Simulation summary

Calculations on ZnGeN2 (space group I-42d, No. 122) with HSE06 hybrid DFT yield an E_f of -0.25 eV per atom.